DFT results

* Tl2HfSb2O6 (C2/m): HSE06 calculated energy gap 1.3 eV
* CsLi2CeBr6 (R-3): HSE06 calculated energy gap 4.8 eV